formula	symmetry	system	method	electron affinity [eV]	observed
C₂HfSi	R3m	(112̄0) face, 9.9 Å thick film	RPBE	2.8	-
CdZnO2	Cm	(010) surface, 3.4 Å film	DFT (PBE)	4.2	-
zinc-blende Si₀.₅Ge₀.₅	F4̄3m	(110) face, hydrogen-terminated film, 7.9 Å thick	PW91	3.4	-
InGaPAs	R3m	(11-20) surface, 4.1 Å film	DFT (PBE)	3.6	-
GeTe (germanium monotelluride)	Pnma	(100) face, 12.0 Å thick film	PBE+SOC	3.5	GeTe (R3m): electron affinity 4.2 eV (2e+20 carriers per cm³, from Al-Al2O3-GeTe junction, tunnelling)
AlGaAs2	Cm	(010) surface, 6.0 Å film	AM05	4.3	-
CaCl₂ (calcium chloride)	Fm3̄m	(111) face, 15.3 Å thick film	SCAN	2.1	-
CdZnSSe	R3m	(11-20) surface, 4.0 Å film	DFT (PBEsol)	3.7	-
AlGa₂In₂Sb₅	R3m	(112̄0) face, 6.8 Å thick film	hybrid DFT (HSE06)	4.4	-
gamma-GaSe	R3m	sheet, 1 layer	PBE+D4	3.8	GaSe (phase not stated): electron affinity 3.35 eV
PdPtS₄	P2/m	isolated sheet, 2 monolayers	PBE+D3(BJ)	5.2	-
NaTaO₃ (sodium tantalum oxide)	R3c	(112̄0) face, 8.2 Å thick film	PBE0@PBE	2.7	-